Within r²SCAN+rVV10, the reaction Si2H5* → SiH2* + SiH3* (decomposition of an adsorbed fragment; the group's SiH3 moves to a surface Ge atom that is bonded to its site, and its Si atom bonds to a surface Ge atom that is bonded to its site) at neighbouring atoms of two dimers in one row (Ge-Si2H5 and Ge-H) on otherwise adsorbate-free Ge(001)-(2×1) (2.56 nm² cell) is found to have a distance between Si and Ge at the transition state, the shorter of two bonds the reaction forms of 2.75 Å, a TS bond distance Si-Ge, longer of the two bonds formed in the reaction of 2.78 Å, a TS bond length of the Si–Si bond that is cleaved of 2.52 Å and a lower bound on the imaginary frequency of the transition state of 77 1/cm. the reaction Ru(cymene)* + O* → Ru(cyclo[C(C(CH3)2)CHCHC(CH3)CHCH])* + OH* on Ru(0001) (cymene: p-cymene) was studied in harmonic transition-state theory on r²SCAN+rVV10//rev-vdW-DF2 (remark: the same calculation in rev-vdW-DF2 missed its lab check on barriers; an adsorbate's ring lies on the surface, and has nearly left its metal; the barrier may be too low, as DFT didn't follow the whole path), where its 300 °C reverse rate constant per site at unit coverages, log10(k/s⁻¹) equals 0.9. a shorted capacitor of polar (Pca21) Hf0.5Zr0.5O2 (001) between RuAl(110) electrodes (8 cation planes thick, ordered alloy, CsCl-type RuAl strained to fit the film, abrupt single-domain model, polarization counted from cubic fluorite, with 1 O removed for each outermost cation at its top interface) was studied in LDA on r²SCAN+rVV10 geometries (remark: not checked against measurements), where its [E(P↑) − E(P↓)]/A equals 0.39 J/m2. Within HISS, interstitial O near the orthorhombic Hf0.5Zr0.5O2(100)/amorphous SiO2 interface (0.4 Å into the orthorhombic Hf0.5Zr0.5O2 from interface 1, bonded to 1 Hf + 2 O at charge +2, bonded to 1 Hf + 1 Si + 1 Zr at charge -2) (remark: one site in one model; the defect moves or rebonds away from this site; its depth differs with its charge; the same calculation in HSE06 missed its lab check) is found to have a U_eff (q = +1) of 0.17 eV and a U_eff (q = 0) of 1.16 eV.